First-principles data

Compound	System	Theory	Remark	Result
near-interface O vacancy with added NH, for a-HfO₂ on a-In₂O₃	0.6 Å into the amorphous In2O3 from interface 1	HISS	one site in one model; a lower structure may be missing; the passivant doesn't stay bonded at the defect; includes a wider rearrangement of the stack; not checked against measurements	passivation reaction energy (negative if exothermic) exchanging atoms with N2 molecules and H2 molecules (Fermi level at mid-gap of amorphous In2O3) -0.70 eV; passivation reaction energy (negative if exothermic) from NH3, releasing H2 (Fermi level at mid-gap of amorphous In2O3) 0.53 eV
an O vacancy with added NH near the interface of amorphous SiO2 on amorphous InGaZnO4 (model 2)	5.7 Å into the amorphous SiO2 from interface 1	HISS	one site in one model; not checked against measurements	passivation reaction energy (negative if exothermic) exchanging atoms with N2 molecules and H2 molecules (Fermi level at mid-gap of amorphous InGaZnO4) -2.00 eV; passivation reaction energy (negative if exothermic) from NH3, releasing H2 (Fermi level at mid-gap of amorphous InGaZnO4) -0.77 eV